Computed values

With r2SCAN+rVV10, we obtain for the reaction SiH3CH3(g) → SiH2CH3* + H* (dissociative adsorption) at the two atoms of the upper terrace's last dimer (bare Si and bare Si) on adsorbate-free Si(001)-2×1 with SB steps in the rebonded configuration (4.73 nm² simulation cell) (remark: a structure isn't fully relaxed; the steps were kept buckled, though a level form with spins is lower in some methods) a ZPE correction to the activation barrier, relative to the adsorbed state of -0.01 eV and a zero-point energy correction to the adsorption energy before reaction of 0.02 eV.